* SrLa2Sn2 (P4/mbm): r2SCAN reflectance at a wavelength of 450 nm 52 %, reflectance at a wavelength of 550 nm 50 %, reflectance at a wavelength of 633 nm 51 %, reflectance at a wavelength of 650 nm 52 %